Simulation summary

AuSr$_{2}$ (No. 140), gold-site copper, sublattice concentration 1/8 | r2SCAN | density of states N(E) averaged over approximately E$_{F}$ ± 0.4 eV: 0.749 states/eV per atom
AlPd$_{6}$Hf (No. 123), palladium-site silver (next to 4 Hf and 8 Pd), sublattice concentration 1/24 | r2SCAN | cell parameter a: 3.968 Å | lattice parameter c: 7.737 Å | doped-site bond distance d$_{avg}$, averaged over the 12 nearest neighbours: 2.820 Å | relative change in mean atomic volume: 0.445 %
YH$_{6}$Cu$_{3}$O$_{6}$Cl$_{3}$ (No. 164), chlorine-site selenium (14-fold site), sublattice concentration 1/6 | PBEsol+DMFT (remark: not the ground state) | largest paramagnetic-state d-shell local moment at long times: 0.876 Bohr magnetons | maximum equal-time d-shell moment: 0.947 Bohr magnetons
AuNi$_{4}$La$_{2}$Sb$_{3}$ (No. 115) | r2SCAN+rVV10 | density of states N(E) averaged over approximately E$_{F}$ ± 0.4 eV: 0.543 states/eV per atom
Pd$_{2}$Pt$_{7}$ (No. 162) | PET-OMat-S (machine-learned potential) (remark: without LO-TO splitting) | highest phonon wavenumber at q = 0 (without LO–TO splitting): 183 cm-1
AgIn3 (P-6m2), (11-20) surface, 9.7 Å film | HSE06 (remark: doubtful) | density of states N(E) averaged over approximately E$_{F}$ ± 0.2 eV: 0.270 states/eV per atom
Nb$_{2}$Ti$_{2}$C$_{3}$N (No. 166), (11$\bar{2}$0) surface plane, 7.7 Å thick layer | HISS | density of states N(E) averaged over approximately E$_{F}$ ± 0.2 eV: 0.232 states/eV per atom
MgLaSi2 (I41/amd) | HSE06 | density of states N(E) averaged over approximately E$_{F}$ ± 0.4 eV: 0.191 states/eV per atom